We ran r²SCAN (VASP, relaxed) on In for Si in plane 5 (site 3, with 4 Si as neighbours) at a contact of amorphous Ti0.50Si0.50 on Si, sample 8 and found that its segregation energy from the bulk is -0.16 eV, its shift of the electron barrier is 0.913 eV and its volume added by the dopant is 6.56 Å³.
When the Sn-for-Si substitution at plane 3, site 3 (4-fold coordinated by Si) in a-Ni0.50Si0.50-on-Si contact sample 4 is calculated with r²SCAN (VASP, relaxed, k points: 4, spin orbit: False), the segregation energy from the bulk is -0.06 eV, the shift of the electron barrier is -0.03 eV and the volume added by the dopant is 7.09 Å³.
We ran r²SCAN (VASP, unrelaxed, k points: 8) on As for Ge in plane 4 (site 3, with 1 Ge and 3 Si as neighbours) at a contact of amorphous Ti0.50(Si,Ge)0.50 on Si0.5Ge0.5, sample 2 and found that its segregation energy from the bulk is -0.41 eV and its shift of the electron barrier is -0.356 eV.
When B_Si in the film at the a-Hf0.50Si0.50/Si interface (sample 3, site 1, neighbors: 3 Hf, 2 Si) is calculated with r²SCAN (VASP, unrelaxed, k points: 4, spin orbit: False), the segregation energy from the bulk is -0.53 eV and the shift of the electron barrier is 0.042 eV.
We ran r²SCAN (VASP, relaxed) on B_Si in the film at the a-Ti0.50Si0.50/Si interface (sample 7, site 11, neighbors: 7 Ti, 2 Si) and found that its segregation energy from the bulk is -0.35 eV, its shift of the electron barrier is -0.017 eV and its volume added by the dopant is -7.97 Å³.
When Ga for Si in plane 5 (site 3, with 4 Si as neighbours) at a contact of amorphous Ti0.50Si0.50 on Si, sample 8 is calculated with HSE06+SOC, the segregation energy from the bulk is -0.4 eV and the shift of the electron barrier is 1.24 eV.
We ran HSE06+SOC on P for Si in plane 3 (site 1, with 1 Ge and 3 Si as neighbours) at a contact of amorphous Ti0.50(Si,Ge)0.50 on Si0.5Ge0.5, wide sample 10 and found that its segregation energy from the bulk is -0.86 eV and its shift of the electron barrier is -0.346 eV.
When Sb_Si in the film at the a-Ti0.50Si0.50/Si interface (sample 3, site 4, neighbors: 7 Ti, 3 Si) is calculated with r²SCAN (VASP, relaxed), the segregation energy from the bulk is 0.62 eV, the shift of the electron barrier is 0.01 eV and the volume added by the dopant is 8.54 Å³.
We ran HSE06 (VASP, unrelaxed, k points: 2) on As for Si in the film (site 1, with 1 Ti and 3 Si as neighbours) at a contact of amorphous Ti0.50Si0.50 on Si, sample 4 and found that its segregation energy from the bulk is -0.79 eV and its shift of the electron barrier is -0.150 eV.
When a substitutional Ga dopant on the Si site with 7 Ti and 2 Si neighbours (site 11) in an amorphous Ti0.50(Si,Ge)0.50 contact layer on Si0.5Ge0.5 (sample 7) is calculated with r²SCAN (VASP, relaxed, k points: 4), the segregation energy from the bulk is -0.12 eV, the shift of the electron barrier is 0.035 eV and the volume added by the dopant is 2.20 Å³.
When Al for Si in plane 2 (site 1, with 4 Si as neighbours) at a contact of amorphous Ti0.33Si0.67 on Si, sample 2 is calculated with HSE06+SOC, the segregation energy from the bulk is -0.45 eV and the shift of the electron barrier is 0.152 eV.
When the Al-for-Si substitution at plane 2, site 3 (4-fold coordinated by Si) in a-Zr0.50Si0.50-on-Si contact sample 1 is calculated with r²SCAN (our DFT code, on VASP's structure), the segregation energy from the bulk is -0.58 eV and the shift of the electron barrier is 0.271 eV.
When the Sb-for-Si substitution at plane 3, site 1 (4-fold coordinated by Si) in a-Ni0.50Si0.50-on-Si contact sample 3 is calculated with r²SCAN (VASP, relaxed), the segregation energy from the bulk is -0.64 eV, the shift of the electron barrier is -0.801 eV and the volume added by the dopant is 8.27 Å³.
When the Si0.5Ge0.5/amorphous Ti0.50(Si,Ge)0.50 interface (sample 7) with Sb in place of Si at site 1 of layer 3 (neighboring atoms: 3 Ge and 1 Si) is calculated with r²SCAN (VASP, relaxed, k points: 4, spin orbit: False), the segregation energy from the bulk is -0.48 eV, the shift of the electron barrier is -0.825 eV and the volume added by the dopant is 8.26 Å³.
We ran HSE06+SOC on P for Si in plane 4 (site 1, with 4 Si as neighbours) at a contact of amorphous Ti0.33Si0.67 on Si, sample 3 and found that its segregation energy from the bulk is -0.62 eV and its shift of the electron barrier is -1.046 eV.
When the sulfur impurity in a cavity of the amorphous Ti0.50(Si,Ge)0.50 overlayer at its contact with the Si0.5Ge0.5 substrate (site 1, neighbouring 1 Ti, 3 Ge and 2 Si, sample 3) is calculated with HSE06+SOC, the segregation energy from the bulk is -2.36 eV and the shift of the electron barrier is 0.048 eV.
When the aluminum dopant replacing silicon at site 1 of plane 1, next to 3 Ti, 2 Ge and 1 Si atoms, at the interface between Si0.5Ge0.5 and amorphous Ti0.62(Si,Ge)0.38 (sample 3) is calculated with HSE06+SOC, the segregation energy from the bulk is -0.95 eV and the shift of the electron barrier is -0.05 eV.
When Sn for Si in plane 3 (site 2, with 4 Si as neighbours) at a contact of amorphous Ti0.33Si0.67 on Si, sample 4 is calculated with HSE06+SOC, the segregation energy from the bulk is 0.12 eV and the shift of the electron barrier is -0.024 eV.
When As for Si in plane 4 (site 1, with 4 Si as neighbours) at a contact of amorphous Pt0.50Si0.50 on Si, sample 3 is calculated with HSE06+SOC, the segregation energy from the bulk is -0.91 eV and the shift of the electron barrier is -1.009 eV.
We ran HSE06+SOC on the Si0.5Ge0.5/amorphous Ti0.33(Si,Ge)0.67 interface (sample 2) with B in place of Si at site 1 of layer 2 (neighboring atoms: 2 Ge and 2 Si) and found that its segregation energy from the bulk is -0.1 eV and its shift of the electron barrier is 0.374 eV.
When P for Ge in plane 2 (site 2, with 4 Ge as neighbours) at a contact of amorphous Ti0.50Ge0.50 on Ge, sample 1 is calculated with r²SCAN (VASP, unrelaxed, k points: 4), the segregation energy from the bulk is -0.45 eV and the shift of the electron barrier is -0.270 eV.
When the indium dopant replacing silicon at site 1 of plane 1, next to 3 Ti, 2 Ge and 1 Si atoms, at the interface between Si0.5Ge0.5 and amorphous Ti0.62(Si,Ge)0.38 (sample 3) is calculated with HSE06+SOC, the segregation energy from the bulk is -1.25 eV and the shift of the electron barrier is -0.08 eV.
We ran HSE06+SOC on wide sample 3 of the a-Ti0.50(Si,Ge)0.50/Si0.5Ge0.5 contact stack with Se in place of Ge in the film (site 3, coordination shell of 4 Ti and 3 Si) and found that its segregation energy from the bulk is -2.02 eV and its shift of the electron barrier is -0.025 eV.
When Sb for Si in plane 2 (site 4, with 4 Si as neighbours) at a contact of amorphous Pt0.50Si0.50 on Si, sample 2 is calculated with HSE06+SOC, the segregation energy from the bulk is -1.06 eV and the shift of the electron barrier is -0.376 eV.
When Sn for Si in plane 4 (site 1, with 4 Si as neighbours) at a contact of amorphous Zr0.50Si0.50 on Si, sample 2 is calculated with r²SCAN (our DFT code, on VASP's structure, cells: 4, spin orbit: False), the segregation energy from the bulk is -2.56 eV and the shift of the electron barrier is 0.387 eV.
We ran r²SCAN (VASP, relaxed, k points: 4) on the As-for-Si substitution at plane 2, site 1 (4-fold coordinated by Si) in a-Ni0.50Si0.50-on-Si contact sample 3 and found that its segregation energy from the bulk is -0.9 eV, its shift of the electron barrier is -0.549 eV and its volume added by the dopant is 1.46 Å³.
We ran r²SCAN (our DFT code, on VASP's structure, k points: 4) on the B dopant occupying Si site 3 in plane 1 of an amorphous Co0.50Si0.50 contact to Si (3 Co and 2 Si nearest neighbors, sample 4) and found that its segregation energy from the bulk is 0.22 eV and its shift of the electron barrier is 0.110 eV.
When Se_Si in the film at the a-Ti0.50Si0.50/Si interface (sample 8, site 13, neighbors: 6 Ti, 1 Si) is calculated with HSE06+SOC, the segregation energy from the bulk is -2.10 eV and the shift of the electron barrier is 0.039 eV.
We ran r²SCAN (our DFT code, on VASP's structure, k points: 4) on P_Si in the film at the a-Ni0.50Si0.50/Si interface (sample 3, site 1, neighbors: 1 Ni, 3 Si) and found that its segregation energy from the bulk is -0.92 eV and its shift of the electron barrier is -0.076 eV.
We ran HSE06 (our DFT code, unrelaxed, k points: 2) on As_Si in the film at the a-Co0.50Si0.50/Si interface (sample 1, site 2, neighbors: 4 Co, 2 Si) and found that its segregation energy from the bulk is -0.29 eV and its shift of the electron barrier is -0.05 eV.
When the B-for-Si substitution at plane 1, site 1 (4-fold coordinated by Si) in a-Ni0.50Si0.50-on-Si contact sample 3 is calculated with r²SCAN (VASP, relaxed), the segregation energy from the bulk is -0.17 eV, the shift of the electron barrier is 0.099 eV and the volume added by the dopant is -16.0 Å³.
We ran r²SCAN (VASP, relaxed, k points: 4) on the B-for-Si substitution at plane 1, site 1 (4-fold coordinated by Si) in a-Y0.33Si0.67-on-Si contact sample 4 and found that its segregation energy from the bulk is -0.01 eV, its shift of the electron barrier is 0.287 eV and its volume added by the dopant is -13.3 Å³.